DFT results

amorphous-phase InGaZnO<sub>4</sub>, H atom (of a hydroxyl; nearest O at 0.986 and 1.79 Å; its O has Zn at 1.94 Å (which has 4 O), In at 2.14 Å (6 O), Zn at 2.14 Å (5 O)) at interstitial H (charge +1; as a hydroxyl; nearest metals In at 2.4 Å, Zn at 2.5 Å, Zn at 2.6 Å, In at 2.6 Å and Ga at 2.7 Å) / HSE06 on r2SCAN geometries (remark: such values missed their lab check, which had only other elements; a learned potential made the glass) / ²H quadrupolar coupling constant (C_Q): 0.228 MHz / quadrupolar asymmetry: 0.09